Q: What does OFR2 give for AlTiIrW (F4̄3m, cubic) (on the lattice of NbIrTiAl)?
A: The magnetic moment per atom is 0.35 μ_B/atom.

Q: What does HSEsol give for Cu₈Mn (I4/mmm, tetragonal) (on the lattice of MnPt8)?
A: The magnetic moment per atom is 0.52 μ_B/atom.

Q: What does r2SCAN+D4 give for AgCuF6 (P312) (+2.4% shear strain between [11-20] and [1-100])?
A: The magnetic moment per atom is 0.00 μ_B/atom.

Task: estimate the PBEsol+SOC result for PdCo₂Y₃ (P4/mmm, tetragonal).
Answer: magnetic moment per atom 0.18 μ_B/atom